Calculated properties

PET-OMat-S (machine-learned potential) run on CuAu-ordered Ga2PAs [P-4m2], +2% biaxial strain in the (001) plane finished: strain energy = 5.947 meV/atom, average in-plane stress (σxx + σyy)/2 (tensile > 0) = 2.084 GPa
PBEsol+D3 run on carbon diselenide [P42/mnm, No. 136], +0.75% shear strain between [110] and [001] finished: strain energy = 0.056 meV/atom, τ = 0.045 GPa
r2SCAN meta-GGA run on InAu2Sb [P4/mmm], +0.5% uniaxial strain along [100] (remark: doubtful: the k-mesh, or the interpolation on it, may be too coarse) finished: strain energy = 0.086 meV/atom, axial stress under uniaxial loading (tensile positive) = 0.206 GPa
PET-OMAD-S (machine-learned potential) run on Cu3Mo13 [Amm2, No. 38], +2.25% shear strain between [100] and [001] finished: strain energy = 1.987 meV/atom, τ = 1.911 GPa
PET-OMat-S (machine-learned potential) run on titanous chloride, atomically thin sheet, +4% uniaxial strain along a shortest lattice vector, other dimensions held finished: strain energy = 3.682 meV/atom, uniaxial stress (tension positive) = 0.790 N/m
PET-OMat-S (machine-learned potential) run on ScHfTaO6 [P-31c, No. 163], -1.5% biaxial strain in the (0001) plane finished: strain energy = 6.610 meV/atom, average in-plane stress (σxx + σyy)/2 (tensile > 0) = -5.764 GPa
MACE-MPA-0 (machine-learned potential) run on BaMg2LaFe [P4/mmm], +2% biaxial strain in the (001) plane, other dimensions held finished: strain energy = 5.037 meV/atom, average in-plane stress (σxx + σyy)/2 (tensile > 0) = 1.331 GPa
DFT-LDA run on BaZn2As2 [P-3m1, No. 164], -2% biaxial strain in the (0001) plane finished: strain energy = 7.668 meV/atom, average in-plane stress (σxx + σyy)/2 (tensile > 0) = -2.831 GPa
CHGNet 0.3.0 (machine-learned potential) run on Cs4CrGeBr12 [R-3m, No. 166], +1.5% uniaxial strain along [0001] finished: strain energy = 0.246 meV/atom, axial stress under uniaxial loading (tensile positive) = 0.146 GPa
SevenNet-0 (machine-learned potential) run on Lu2SSe2 [Immm, No. 71], -2% uniaxial strain along [001] finished: strain energy = 1.824 meV/atom, axial stress under uniaxial loading (tensile positive) = -1.078 GPa
SevenNet-l3i5 (machine-learned potential) run on triplatinum tetroxide [Pm-3n, No. 223], -1.5% uniaxial strain along [001] finished: strain energy = 1.700 meV/atom, axial stress under uniaxial loading (tensile positive) = -2.796 GPa
PET-OMAD-S (machine-learned potential) run on Pb4SbAsBr2 [I-4m2, No. 119], +4.5% biaxial strain in the (001) plane, other dimensions held finished: strain energy = 34.29 meV/atom, average in-plane stress (σxx + σyy)/2 (tensile > 0) = 3.468 GPa
DFT (PBEsol) run on HfRuRhIn [P-43m, No. 215], +3% biaxial strain in the (111) plane finished: strain energy = 32.63 meV/atom, average in-plane stress (σxx + σyy)/2 (tensile > 0) = 10.37 GPa
DFT (PBEsol) run on H6InGaN2F6 [Cm], -2% biaxial strain in the (001) plane finished: strain energy = 2.109 meV/atom, average in-plane stress (σxx + σyy)/2 (tensile > 0) = -1.283 GPa
PET-OMat-S (machine-learned potential) run on Co3RuAg6Cu6 [Pm, No. 6], +0.5% uniaxial strain along [100] finished: strain energy = 0.125 meV/atom, axial stress under uniaxial loading (tensile positive) = 0.579 GPa
PET-OMAD-S (machine-learned potential) run on GaAl5P5As [P3m1, No. 156], -1.2% biaxial strain in the (0001) plane finished: strain energy = 3.241 meV/atom, average in-plane stress (σxx + σyy)/2 (tensile > 0) = -2.122 GPa
r2SCAN meta-GGA run on NaRhF6 [R-3, No. 148], +1% biaxial strain in the (0001) plane, other dimensions held (remark: doubtful: the cell may not be fully relaxed) finished: strain energy = -0.336 meV/atom
DFT (PBEsol) run on Cu4Zn5 [I4/mmm, No. 139], -1% biaxial strain in the (001) plane (remark: doubtful) finished: strain energy = 0.208 meV/atom
DFT (PBEsol) run on Cs2CuBrCl6 [I4/mmm, No. 139], +1.5% shear strain between [001] and [100] finished: strain energy = 0.105 meV/atom, τ = 0.073 GPa
r2SCAN+D3(BJ) run on orthorhombic copper metagermanate [Pmma, No. 51], +4.5% shear strain between [001] and [100] (remark: doubtful) finished: strain energy = 2.036 meV/atom, DOS within ~0.2 eV of EF = 0.293 states/eV per atom, spin polarization near the Fermi level = -0.69 %
r2SCAN meta-GGA run on CdZn2SeTe2 [P3m1, No. 156], +1.5% uniaxial strain along [11-20] finished: strain energy = 0.932 meV/atom, axial stress under uniaxial loading (tensile positive) = 0.774 GPa
DFT (PBEsol) run on low quartz (silicon(IV) oxide), +4.5% shear strain between [0001] and [11-20] finished: strain energy = 4.271 meV/atom, τ = 2.328 GPa
BEEF-vdW run on Ga7As6Sb [R3m, No. 160], +3% biaxial strain in the (0001) plane finished: strain energy = 15.98 meV/atom, average in-plane stress (σxx + σyy)/2 (tensile > 0) = 3.307 GPa
rMS-RPBEl run on In6P4AsSb [P3m1, No. 156], -3% biaxial strain in the (0001) plane, other dimensions held finished: strain energy = 23.23 meV/atom, average in-plane stress (σxx + σyy)/2 (tensile > 0) = -4.587 GPa
OFR2 run on TaZn7 [Fm-3m], +3% uniaxial strain along [111] (remark: doubtful) finished: strain energy = 4.155 meV/atom
PET-OMat-S (machine-learned potential) run on nickel digermanide [C2/m, No. 12], +3% uniaxial strain along [100] finished: strain energy = 3.621 meV/atom, axial stress under uniaxial loading (tensile positive) = 2.421 GPa
DFT (PBEsol) run on Si2CN4 [Aea2, No. 41], -4.5% biaxial strain in the (010) plane finished: strain energy = 28.11 meV/atom, average in-plane stress (σxx + σyy)/2 (tensile > 0) = -7.611 GPa
PET-OMat-S (machine-learned potential) run on PdCo2Pt5Ni2 [P2/m, No. 10], +1% uniaxial strain along [100] finished: strain energy = 0.957 meV/atom, axial stress under uniaxial loading (tensile positive) = 2.196 GPa
MACE-MPA-0 (machine-learned potential) run on PtNi3Ge4 [Pm, No. 6], +4.5% uniaxial strain along [010], other dimensions held finished: strain energy = 13.42 meV/atom, axial stress under uniaxial loading (tensile positive) = 6.380 GPa
SevenNet-0 (machine-learned potential) run on β-PbO2 [P42/mnm], +4.5% shear strain between [001] and [110] finished: strain energy = 3.717 meV/atom, τ = 1.804 GPa
rigid-ion Morse (force field) run on tetragonal calcium titanium trioxide, -1.5% uniaxial strain along [110] finished: strain energy = 1.781 meV/atom, axial stress under uniaxial loading (tensile positive) = -3.421 GPa
MACE-MPA-0 (machine-learned potential) run on Zr2Ir3CuSi4 [P-4m2, No. 115], +3% biaxial strain in the (001) plane, other dimensions held finished: strain energy = 28.59 meV/atom, average in-plane stress (σxx + σyy)/2 (tensile > 0) = 9.051 GPa